1. boron nitride (space group F-43m), complex formed by carbon on the boron site and magnesium on the boron site, charge -1, spin 1/2, about C1 symmetry, nucleus: B with 4 N at 1.54 to 1.57 Å, 2.31 Å from the atom with the most spin: PBEsol on HSE06 geometries (remark: this charge is never the stable one) isotropic ¹¹B hyperfine coupling constant 11.9 MHz, b(¹¹B) (A∥ = a + 2b) 0.92 MHz, e²qQ/h for ¹¹B 0.32 MHz, atomic spin population (Voronoi partitioning) 0.022 electrons